Simulation summary

## Ta13Nb3 in Amm2, Va_Ta^{×} defect (site 3 of 7), 32 atoms per supercell
DFT (PBEsol) results
remark: doubtful
density of states within about 0.4 eV of the Fermi energy: 1.212 states/eV per atom

## Sc5Ti3N8 in R-3m, In_Sc defect (site 3 of 3), 1 out of 10
DFT (r2SCAN) results
density of states within about 0.4 eV of the Fermi energy: 0.273 states/eV per atom

## Pd7Ni in Fm-3m
DFT (r2SCAN) results
density of states within about 0.4 eV of the Fermi energy: 1.258 states/eV per atom
DOS spin polarization near EF: -49.93 %
highest spin moment of any atom: 1.134 Bohr magnetons

## ZrAuAl2 in P4/mmm, Pd_Au defect, 1 out of 8
r2SCAN+SOC results
density of states within about 0.4 eV of the Fermi energy: 0.381 states/eV per atom